Compound; Theory; Result
Mo (110)/ZrSi (210) interface; r2SCAN+rVV10; "interfacial cleavage energy 4.09 J/m2; Wad (capped at 2γ_metal) 4.09 J/m2; wetting angle 78 deg; equilibrium interfacial distance d0 1.95 angstrom"
film of MoIr on 4H-SiC (0001); r2SCAN meta-GGA; interfacial energy per unit area (γ_int) 1.62 J/m2